Simulation summary

Formula & Space group & Functional & V/N [Å3/atom] \\
\hline
Mg$_{2}$Ti$_{2}$Au$_{2}$AgZn & P$\bar{4}$m2 & GGA-PBEsol & 16.5 \\